Computed values

orthorhombic Ag4Cl2IBr [Aem2] by r2SCAN0 (remark: doubtful: it includes the strain energy of another functional's geometry) → energy relative to the I-4 ordering 0.887 meV atom⁻¹
Li2ZnGeS4 [Ama2] by BEEF-vdW (remark: doubtful: it includes the strain energy of another functional's geometry) → energy relative to the I-4 ordering 10.95 meV atom⁻¹
orthorhombic InAg2AsS4 [Fmm2] by AM05 (remark: doubtful: it includes the strain energy of another functional's geometry) → energy relative to the I-4 ordering -6.283 meV atom⁻¹
triclinic Ag2MgGeSe4 [P1] by HSE → energy relative to the I-4 ordering 21.57 meV atom⁻¹
orthorhombic HgZn2MgSe4 [Fmm2] by GGA-PBEsol → energy relative to the I-4 ordering 6.635 meV atom⁻¹
Cu2InBSe4 [Ama2] by WC (remark: doubtful: it includes the strain energy of another functional's geometry) → energy relative to the I-4 ordering 36.32 meV atom⁻¹
triclinic Be2GeSiAs4 [P1] by r²SCAN → energy relative to the I-4 ordering 34.52 meV atom⁻¹
Hg2SnSiP4 [Aem2] by CAM-B3LYP (remark: doubtful: it includes the strain energy of another functional's geometry) → energy relative to the I-4 ordering 31.83 meV atom⁻¹
CaMgPb2P4 [I-42m] by r²SCAN → energy relative to the I-4 ordering 24.69 meV atom⁻¹
tetragonal SnCdBeO4 [P-421m] by HSE → energy relative to the I-4 ordering 154.0 meV atom⁻¹
Hg2GeSiAs4 [Aem2] by r²SCAN (remark: doubtful: it includes the strain energy of another functional's geometry) → energy relative to the I-4 ordering 46.13 meV atom⁻¹
orthorhombic SnZn2GeAs4 [Aem2] by GGA-PBEsol → energy relative to the I-4 ordering 24.23 meV atom⁻¹
orthorhombic GaAlCuLiSe4 [Aem2] by r2SCANh (remark: doubtful: it includes the strain energy of another functional's geometry) → energy relative to the I-4 ordering -0.063 meV atom⁻¹
tetragonal CuAg2NTe4 [P-42c] by HSEsol (remark: doubtful: it includes the strain energy of another functional's geometry) → energy relative to the I-4 ordering 7.423 meV atom⁻¹
triclinic BiSn4Ga2As [P1] by LDA (remark: doubtful: it includes the strain energy of another functional's geometry) → energy relative to the I-4 ordering 6.573 meV atom⁻¹
orthorhombic AlScAgLiSe4 [Aem2] by GGA-PBEsol → energy relative to the I-4 ordering 48.82 meV atom⁻¹
orthorhombic Cu2CdSnSe4 (copper cadmium tin selenide) [Fmm2] by GGA-PBEsol → energy relative to the I-4 ordering -3.223 meV atom⁻¹
orthorhombic SnAg2MgTe4 [Fmm2] by r²SCAN → energy relative to the I-4 ordering 8.136 meV atom⁻¹
orthorhombic ZnAg2Cl4 [Aem2] by CAM-B3LYP (remark: doubtful: it includes the strain energy of another functional's geometry) → energy relative to the I-4 ordering 35.92 meV atom⁻¹
Ag2SbGaSe4 [Aem2] by r2SCAN+D4 (remark: doubtful: it includes the strain energy of another functional's geometry) → energy relative to the I-4 ordering 25.41 meV atom⁻¹
orthorhombic InLi2BS4 [Aem2] by r²SCAN → energy relative to the I-4 ordering 34.66 meV atom⁻¹
CuHg2GaSe4 [Aem2] by PBEsol+U (remark: doubtful: it includes the strain energy of another functional's geometry) → energy relative to the I-4 ordering 6.281 meV atom⁻¹
orthorhombic Sn2ZnHgSb4 [Fmm2] by vdW-DF-cx (remark: doubtful: it includes the strain energy of another functional's geometry) → energy relative to the I-4 ordering 5.236 meV atom⁻¹
tetragonal GaAg2BSe4 [I-42m] by GGA-PBEsol → energy relative to the I-4 ordering 62.56 meV atom⁻¹
orthorhombic PbSnBeMgP4 [Aem2] by r²SCAN → energy relative to the I-4 ordering 21.99 meV atom⁻¹
monoclinic GaInLiNaS4 [C2] by GGA-PBEsol → energy relative to the I-4 ordering 41.25 meV atom⁻¹
orthorhombic SnCd2SiAs4 [Fmm2] by GGA-PBEsol → energy relative to the I-4 ordering 40.96 meV atom⁻¹
orthorhombic Ga2ZnPo4 [Ama2] by HSE (remark: doubtful: it includes the strain energy of another functional's geometry) → energy relative to the I-4 ordering 15.10 meV atom⁻¹
Zn4SeSTe2 [Aem2] by HSE → energy relative to the I-4 ordering 0.951 meV atom⁻¹
triclinic Hg2SiTe4 [P1] by M06-SX (remark: doubtful: it includes the strain energy of another functional's geometry) → energy relative to the I-4 ordering 36.26 meV atom⁻¹
triclinic SnCd2GeP4 [P1] by r²SCAN (remark: doubtful: it includes the strain energy of another functional's geometry) → energy relative to the I-4 ordering 53.84 meV atom⁻¹
SnGeSi6 [C2], C2 order by HSE (remark: doubtful: it includes the strain energy of another functional's geometry) → energy relative to the I-4 ordering -1.869 meV atom⁻¹